{"formula": "monoclinic Hf2SSe3", "sg": "P2/m, No. 10", "xc": "HSE06+D3", "average interlayer distance d [angstrom]": 6.295}
{"formula": "monoclinic chromium manganese selenide (CrMnSe4)", "sg": "P2/m, No. 10", "xc": "r²SCAN+rVV10", "average interlayer distance d [angstrom]": 5.641}